Formula; Space group; System; Functional; Average outward displacement of the defect's nearest neighbors [Å]; Maximum displacement of a host atom from its unrelaxed position [Å]
TaMoCo4; No. 12; neutral Co antisite on the Mo site (Co(Mo)), 36-atom supercell; r2SCAN; -0.022; 0.060